First-principles data

Hf2CoCuGe2 [Pmc21] by r²SCAN => V/N 15.4 Å3/atom